Computed values

Crystal; Symmetry; System; Functional; Remark; Principal value of A(⁶⁹Ga) closest to zero [MHz]; Middle principal value of A(⁶⁹Ga) by magnitude [MHz]; Gallium-69 hyperfine parameter along the principal axis of strongest coupling [MHz]
wurtzite GaN; P63mc; As on N's site next to Zn on Ga's site, charge 0, spin 1/2, about Cs symmetry, nucleus: Ga with 4 N at 1.93 to 1.97 Å, 3.24 Å from the atom with the most spin; HSE; the isotropic part lacks core polarization; -11.3; -12.6; -13.1